Computed values

Q: What does DFT-r2SCAN give for tetragonal Cu2YCa2 (P4/mbm, no. 127)?
A: The DOS near EF (about ±0.4 eV) is 0.688 states/eV per atom.

Task: estimate the DFT (LDA) result for orthorhombic InPd4Sr2As3 (C222, no. 21).
Answer: DOS near EF (about ±0.4 eV) 0.534 states/eV per atom

Task: estimate the r2SCAN+SOC result for Se_Te in tetragonal PdTeI (P4_2/mmc, no. 131) (1 of 8 replaced) (remark: doubtful).
Answer: DOS near EF (about ±0.4 eV) 0.427 states/eV per atom

Q: What does DFT-HSE06 give for a neutral Ag vacancy in Sr2AgGe2 (C2/m) (30-atom cell)?
A: The DOS near EF (about ±0.4 eV) is 0.361 states/eV per atom.

Q: What does r2SCAN+SOC give for Ba6PdAu2Ag (R3)?
A: The DOS near EF (about ±0.4 eV) is 0.680 states/eV per atom.

Task: estimate the rMS-RPBEl result for rhombohedral Al3Pd3PtSi (R3, no. 146).
Answer: DOS near EF (about ±0.4 eV) 0.258 states/eV per atom

Task: estimate the DFT-HSE06 result for Y_Ti in L12 Ir3Ti (Pm-3m, no. 221) (1 of 8 replaced).
Answer: DOS near EF (about ±0.4 eV) 0.508 states/eV per atom

Q: What does DFT-HSE06 give for Sn substituting for As in Y4AsSb3 (Cmmm) (1 in 4)?
A: The DOS near EF (about ±0.4 eV) is 0.141 states/eV per atom.

Q: What does r2SCAN+rVV10 give for Mn_Al (6-fold site) in delta-Ni2Al3 (P-3m1, no. 164) (1 of 18 replaced)?
A: The DOS near EF (about ±0.4 eV) is 0.301 states/eV per atom, the spin polarisation in the vicinity of the Fermi level is 2.40 %, the net spin magnetic moment per cell is 4.48 Bohr magnetons and the maximum local spin moment is 3.838 Bohr magnetons.

Q: What does DFT-PBEsol give for Vac_Ti^0 in tetragonal Nb2TaTiN4 (P4mm, no. 99) (32-atom simulation cell)?
A: The DOS near EF (about ±0.4 eV) is 0.402 states/eV per atom.

Q: What does MS-B86bl give for trigonal AlYSi2 (P-3m1, no. 164)?
A: The DOS near EF (about ±0.4 eV) is 0.294 states/eV per atom.

Task: estimate the DFT-PBEsol result for Cu_Ru^0 (site 2 of 2) in tetragonal Al6CuNi3Ru2 (P4mm, no. 99) (48-atom simulation cell).
Answer: DOS near EF (about ±0.4 eV) 0.376 states/eV per atom

Q: What does r2SCAN+rVV10 give for Sn_Ga (9-fold site) in hexagonal Ga4Co2Hf3 (P-6, no. 174) (doped with 8.33% tin)?
A: The DOS near EF (about ±0.4 eV) is 0.434 states/eV per atom.

Q: What does DFT-HSE06 give for Vac_Pt^0 in tetragonal Ni2PtFe (I4/mmm, no. 139) (32-atom simulation cell)?
A: The DOS near EF (about ±0.4 eV) is 0.310 states/eV per atom, the spin polarisation in the vicinity of the Fermi level is -30.05 %, the net spin magnetic moment per cell is 42.57 Bohr magnetons and the maximum local spin moment is 3.579 Bohr magnetons.

Q: What does DFT-r2SCAN give for Ga_Sn (7-fold site) in rhombohedral Sn4NiPd2 (R-3m, no. 166) (1 of 16 replaced)?
A: The DOS near EF (about ±0.4 eV) is 0.354 states/eV per atom.

Q: What does WC give for a neutral Ga vacancy (5-fold site) in La2Pt4Ga3Si (C222) (30-atom cell)?
A: The DOS near EF (about ±0.4 eV) is 0.531 states/eV per atom.

Task: estimate the DFT-HSE06 result for Vac_Ta^0 (next to 12 Ta and 2 Zn) in tetragonal ZnTa8 (I4/mmm, no. 139) (27-atom simulation cell).
Answer: DOS near EF (about ±0.4 eV) 0.828 states/eV per atom

Q: What does DFT-PBEsol give for Au_Cu in tetragonal Al5CuTa2 (P4/mmm, no. 123) (1 of 4 replaced)?
A: The DOS near EF (about ±0.4 eV) is 0.553 states/eV per atom.

Task: estimate the DFT-r2SCAN result for Vac_Sn^0 in hexagonal Sn3RhIr2Mg3 (P-62m, no. 189) (27-atom simulation cell).
Answer: DOS near EF (about ±0.4 eV) 0.454 states/eV per atom

Q: What does r2SCAN+SOC give for Sn_Zr (site 1 of 2) in hexagonal Zr4C2TeSe (P-6m2, no. 187) (1 of 16 replaced)?
A: The DOS near EF (about ±0.4 eV) is 0.286 states/eV per atom.

Q: What does MS1 give for Al_Sn (site 1 of 3) in orthorhombic Sn4In3AgBa2 (C222, no. 21) (1 of 12 replaced)?
A: The DOS near EF (about ±0.4 eV) is 0.330 states/eV per atom.

Task: estimate the r2SCAN+SOC result for Na_Ca in tetragonal ScCaSe2 (P4/mmm, no. 123) (1 of 8 replaced).
Answer: DOS near EF (about ±0.4 eV) 0.420 states/eV per atom

Q: What does DFT-r2SCAN give for Fe substituting for Al (3-fold site) in NiAl3 (Pnma) (8.33% Fe)?
A: The DOS near EF (about ±0.4 eV) is 0.243 states/eV per atom.

Q: What does BEEF-vdW give for tetragonal Al8Ag8CaSr3 (I4mm, no. 107)?
A: The DOS near EF (about ±0.4 eV) is 0.522 states/eV per atom.

Q: What does DFT-PBEsol give for As substituting for Sn in Hf3Zr3MnSn2 (P-62m) (16.7% As)?
A: The DOS near EF (about ±0.4 eV) is 0.977 states/eV per atom.

Task: estimate the DFT-HSE06 result for N_C in hexagonal Cr4GeC2As (P-6m2, no. 187) (1 of 8 replaced).
Answer: DOS near EF (about ±0.4 eV) 0.239 states/eV per atom, spin polarisation in the vicinity of the Fermi level 0.37 % and maximum local spin moment 2.884 Bohr magnetons

Task: estimate the r2SCAN+SOC result for Al_Sn (site 1 of 4) in tetragonal Sn9Y2Sr (P4/mmm, no. 123) (1 of 18 replaced).
Answer: DOS near EF (about ±0.4 eV) 0.439 states/eV per atom

Q: What does DFT-HSE06 give for Mg2Rh5AlB2 (P4/mbm)?
A: The DOS near EF (about ±0.4 eV) is 0.220 states/eV per atom.

Q: What does DFT-HSE06 give for Va_Si^0 (next to 5 Si, 1 V and 4 W) in orthorhombic W4VSi10 (Fmmm, no. 69) (45-atom simulation cell)?
A: The DOS near EF (about ±0.4 eV) is 0.270 states/eV per atom.

Task: estimate the HISS result for C_i^0 in trigonal Al3RhIr2Zr3 (P31m, no. 157) (27-atom simulation cell).
Answer: DOS near EF (about ±0.4 eV) 0.402 states/eV per atom

Task: estimate the DFT (LDA) result for alpha-MoB2 (P6/mmm).
Answer: DOS near EF (about ±0.4 eV) 0.489 states/eV per atom

Task: estimate the DFT-r2SCAN result for tetragonal Pd8W (I4/mmm, no. 139).
Answer: DOS near EF (about ±0.4 eV) 0.755 states/eV per atom